Simulation summary

Ga4Al3N3As4 (#44)
functional: SevenNet-0 (machine-learned potential)
Debye temperature derived from elastic moduli: 312.1 K

Hg2SiTe4 (I-42m)
functional: SG4
Debye temperature derived from elastic moduli: 139.3 K

MgTiGa2 (#123)
functional: WC
Debye temperature derived from elastic moduli: 452.9 K

Ba3GeAlSn2 (#44)
functional: GGA-PBEsol
Debye temperature derived from elastic moduli: 201.8 K

TiTaFeNi (#216)
functional: GGA-PBEsol
Debye temperature derived from elastic moduli: 246.8 K

Ag2CaCl4 (C2/m), on the lattice of Ag2CaBr4
functional: GGA-PBEsol
Debye temperature derived from elastic moduli: 139.9 K

Nb3GaN (#63)
functional: r²SCAN
Debye temperature derived from elastic moduli: 473.7 K

La3Ga (#123)
functional: r²SCAN
Debye temperature derived from elastic moduli: 147.2 K

GaAl2Sb3 (#156)
functional: r²SCAN
Debye temperature derived from elastic moduli: 284.9 K

Nb3W2 (#12), in the unit cell of V3W2
functional: GGA-PBEsol
Debye temperature derived from elastic moduli: 434.7 K

GaN4 (#12)
functional: HSE
Debye temperature derived from elastic moduli: 590.2 K

CrRh2 (#139)
functional: r²SCAN
Debye temperature derived from elastic moduli: 507.1 K